Computed values

Compound  Symmetry  System  Theory  Remark  Result
Ir3Co4  P-1  -  r2SCAN meta-GGA  -  density of states within about 0.4 eV of the Fermi energy 1.238 states/eV per atom; spin polarization near EF -17.21 %; maximum site-projected spin moment 1.969 μ_B
ZrTiTe3  P-1  -  HSE06 hybrid DFT  -  density of states within about 0.4 eV of the Fermi energy 0.325 states/eV per atom
Ti4C3Bi  R-3m  -  HSE06 hybrid DFT  doubtful: the average over energy may be far from the value at the Fermi level itself, and can even change the other way  density of states within about 0.4 eV of the Fermi energy 0.470 states/eV per atom
ZrSn3S7Te  P3m1  neutral tin vacancy (VSn) (site 1 of 3), 36 atoms/cell  DFT-LDA  -  density of states within about 0.4 eV of the Fermi energy 0.090 states/eV per atom